First-principles data

the bismuth iron oxide Bi2Fe2O7 (space group No. 227) was studied in HSE06 hybrid DFT, where its calculated band gap Eg equals 0.00 eV.

Within r2SCAN+rVV10 shifted to the HSE06 gap, the rubidium silver cerium chloride RbAgCeCl6 (space group No. 163) is found to have a n(E ⊥ c) at 589 nm of 2.40 and a refractive index n in the crystallographic c direction at λ = 589 nm of 1.85.

Within r2SCAN+U+rVV10, Cu2Bi4LaSr3O12 (space group No. 1) is found to have a La 5d PDOS per atom integrated over occupied states of 1.2, an EF-referenced center of mass of the occupied La 5d partial DOS of -4.71 eV, a La 4f PDOS per atom integrated over occupied states of 0.2, an EF-referenced center of mass of the occupied La 4f partial DOS of -3.78 eV, a Bi 6s PDOS per atom integrated over occupied states of 1.6 and an EF-referenced center of mass of the occupied Bi 6s partial DOS of -10.93 eV.

Within r2SCAN meta-GGA, K2Zn3Se4O12 (space group No. 15) is found to have a ΔHf of -1.33 eV atom⁻¹.